Calculations on HfTi2 (space group P-62m) with PET-OMat-S (machine-learned potential) yield a formation energy of 0.04 eV/atom.